rhombohedral Hf2SbTe2 [#166]
functional: r2SCAN+rVV10
formation energy: -0.78 eV atom⁻¹